* Be₂(BO₃)(OH)·H₂O in P1, No. 1: r2SCAN+rVV10 net spin moment 0.00 μ_B/atom
* Ra2SrOsO6 in Fm-3m: r²SCAN net spin moment 0.00 μ_B/atom
* Li1 Mn4 N4 in I4/m, No. 87: r²SCAN net spin moment 0.00 μ_B/atom
* C2 Sb1 Ti3 in P6₃/mmc, No. 194: PBEsol net spin moment 0.00 μ_B/atom
* Ge64 Ni1 in R3̄m, No. 166: r²SCAN net spin moment 0.00 μ_B/atom
* Ag1 Ge2 Te3 in P3̄m1, No. 164: r2SCAN+rVV10 net spin moment 0.00 μ_B/atom
* NdCu9Sn4 in I4/mcm: r²SCAN (remark: 4f moments left out) net spin moment 0.00 μ_B/atom
* Ag1 Bi2 O4 Rb1 in C2/m, No. 12: optB86b-vdW net spin moment 0.00 μ_B/atom